Computed values

low-density amorphous InGaZnO4 (5.53 g/cm³), Ga atom (bonded to 4 O; 3.97 Å from the defect) at an O vacancy (charge 0; the missing O was bonded to 1 In, 1 Ga and 1 Zn; nearest metals Zn at 2.2 Å, In at 2.2 Å, Ga at 2.6 Å, Zn at 3.2 Å and Zn at 3.3 Å) by DFT (r2SCAN) (remark: such values missed their lab check; a learned potential made the glass; it may ionize in a larger cell) -> quadrupole coupling C_Q of ⁷¹Ga 17.6 MHz, field-gradient asymmetry η 0.66